First-principles data

| Compound | Case | Method | Remark | Result |
|---|---|---|---|---|
| the reaction Mo((CH3)3CN)2Cl2* → Mo(CH3C(CH2)(CH3)N)((CH3)3CN)Cl2* + H* on Mo(110) precovered with 6.8 N per nm² | 1.75 nm² cell | harmonic transition-state theory on rev-vdW-DF2 | this method missed its lab check on clean surfaces' barriers; the surface itself rearranges; the layer rearranges into a higher form than its reference, and a lower one may exist; it may split as it lands | log10 of the forward rate constant in s⁻¹ (200 °C) 3.1; log10 of the forward rate constant in s⁻¹ (300 °C) 4.7; log10 of the forward rate constant in s⁻¹ (400 °C) 5.9 |
| dissociation of adsorbed SiHN(CH3)2 into adsorbed N(CH3)2 and SiH on the Si-terminated C54 TiSi2(111) surface | - | harmonic transition-state theory on r2SCAN+rVV10//rev-vdW-DF2 | the same calculation in rev-vdW-DF2 missed its lab check on barriers | log10 of the forward rate constant in s⁻¹ (200 °C) 4.6; log10 of the forward rate constant in s⁻¹ (300 °C) 5.9; log10 of the forward rate constant in s⁻¹ (400 °C) 6.8; log10 of the backward rate constant in s⁻¹ (300 °C, per site at unit coverages) 7.4 |